Simulation summary

Formula & Space group & Case & Theory & Remark & Result \\
\hline
CaAl$_2$O$_4$-II & - & Ho on the Ca site (HoCa), site 4e at 0.47 0.24 0.15, in the growth that favours it most & r2SCAN with HSE06 band edges & further charges may be stable & formation energy for E$_F$ in the middle of the band gap -0.81 eV \\
cubic Mo1 W3 & Fm$\bar{3}$m, no. 225 & (110) surface, top layer Mo1 W3, then Mo1 W3 & r²SCAN & - & workfunction 4.8 eV \\